PBEsol predicts that ordered Ta<sub>0.5</sub>Nb<sub>0.5</sub>N [P3m1, trigonal] has a formation energy of -1.32 eV per atom.